First-principles data

HSE06 gives Al2 Mg1 Sr1 Zn1 (space group I$\bar{4}$m2, No. 119) (using the SrMgZnGa$_{2}$ cell parameters) a N(E) within ~0.2 eV of E$_{F}$ of 0.360 states/eV per atom.
TM predicts that Mo1 N2 Nb1 Ti2 (space group Imm2, No. 44) has a N(E) within ~0.2 eV of E$_{F}$ of 0.880 states/eV per atom.
PBEsol gives SrLaCdIn (space group F-43m) a N(E) within ~0.2 eV of E$_{F}$ of 0.711 states/eV per atom, a Fermi velocity averaged over the Fermi surface of 3.322 10⁵ m/s, a modulus of rigidity (Hill average) of 22.71 GPa, a VRH Young's modulus of 57.62 GPa, an elastic constant C$_{11}$ of 59.66 GPa and an elastic constant C$_{12}$ of 32.43 GPa.
r²SCAN gives Cu1 Lu1 Ni1 Zn1 (space group R3m, No. 160) a N(E) within ~0.2 eV of E$_{F}$ of 0.498 states/eV per atom, a Fermi velocity averaged over the Fermi surface of 6.006 10⁵ m/s, a Drude plasma energy ħω_p averaged over directions of 6.045 eV, an intraband plasma energy for polarisation parallel to the basal plane of 6.709 eV, a ħω_p,c of 4.430 eV and a mean ρ$_{0}$ × λ over crystal directions of 9.571 10⁻¹⁶ Ω m².
MS-B86bl gives Pt2Ni2CuRu3 (space group Fmmm) (+2% biaxial strain in the (001) plane, other dimensions held) a N(E) within ~0.2 eV of E$_{F}$ of 1.550 states/eV per atom.
r²SCAN gives CoNi3Al2 (space group P2/m) a N(E) within ~0.2 eV of E$_{F}$ of 0.522 states/eV per atom, a spin polarization P close to the Fermi level of -24.14 % and a max. atomic spin moment m$_{s}$ of 1.887 μB.
LDA predicts that Pd1 Pt5 (space group Cmmm, No. 65) has a N(E) within ~0.2 eV of E$_{F}$ of 1.822 states/eV per atom.
PBEsol predicts that In1 Rh1 Te2 (space group R$\bar{3}$m, No. 166) has a N(E) within ~0.2 eV of E$_{F}$ of 0.578 states/eV per atom, a Fermi velocity averaged over the Fermi surface of 4.641 10⁵ m/s, a modulus of rigidity (Hill average) of 4.05 GPa, a VRH Young's modulus of 11.67 GPa, an elastic constant C$_{11}$ of 41.65 GPa and an elastic constant C$_{12}$ of 22.87 GPa.
HSE06 gives As1 Ba1 Sb1 (space group Cmmm, No. 65) (P = 4.5 GPa) (remark: doubtful) a N(E) within ~0.2 eV of E$_{F}$ of 0.314 states/eV per atom.
HSE06 predicts that MgLuCu3Ag (space group R3m) (on the lattice of MgScCu3Ag) has a N(E) within ~0.2 eV of E$_{F}$ of 0.409 states/eV per atom.
LDA predicts that niobium monoarsenide (space group R3m, No. 160) has a N(E) within ~0.2 eV of E$_{F}$ of 0.533 states/eV per atom and a Fermi velocity averaged over the Fermi surface of 3.137 10⁵ m/s.
HSE06 gives In1 Mg1 Zr2 (space group Fm$\bar{3}$m, No. 225) a N(E) within ~0.2 eV of E$_{F}$ of 0.604 states/eV per atom and a Fermi velocity averaged over the Fermi surface of 3.770 10⁵ m/s.